First-principles data

crystal	case	functional	remark	effective correlation energy U (charge 0) [eV]	effective correlation energy U (charge -1) [eV]
a Si vacancy near the interface of SiO2 on 4H-SiC(1-100)	1.1 Å into the 4H-SiC from interface 2, at a site bonded to 3 C + 1 O	r2SCAN	one site in one model; the defect moves or rebonds away from this site; includes a wider rearrangement of the stack; its rebonding leaves an atom further out short of a bond; a broken-symmetry spin state; the same calculation in HSE06 missed its lab check	0.09	0.40